crystal  symmetry  method  energy of formation [eV/atom]
Ag₂CuPd₃O₆  P2/m  HSE06 hybrid DFT  -0.3